Computed values

DFT (r2SCAN) predicts that magnesium interstitial in amorphous Ti₃₈B₂₅N₃₇ (starting positions at the largest voids, after relaxation, mean over sites) (remark: a learned potential made the glass) has a Q_B(Mg) at the TS of the lowest-E_a hop of 1.66 e, an atoms-in-molecules (AIM) volume of Mg at the saddle of the easiest diffusion jump of 5.1 Å³, a magnetic moment on Mg at the transition state for the lowest-energy-barrier hop of 0 Bohr magnetons and a nearest-neighbour distance of Mg at the saddle point of the lowest-barrier hop of 2.03 Å.
DFT (r2SCAN) predicts that Mg diffusing by the vacancy mechanism in rhenium (Re) (P6₃/mmc) (substituting for Re, as a complex with a vacant Re site) has a net Bader charge of the Mg atom in the transition state of 1.58 e, a magnetic moment of Mg at the transition state of 0 Bohr magnetons, a transition-state relaxation volume of -1.1 Å³ and a nearest magnesium-rhenium distance at the transition state of 2.74 Å.